Calculated properties

Task: estimate the r2SCAN with semicore states result for an O atom (bonded to 2 In and 1 Zn at 2.01 to 2.05 Å) in amorphous InGaZnO4 (cooled at 270 K/ps) (defect-free, quenched sample 5) (remark: such values missed their lab check; a learned potential made the glass; the sign means little, as η is near 1).
Answer: ¹⁷O quadrupolar coupling constant C_Q -4.09 MHz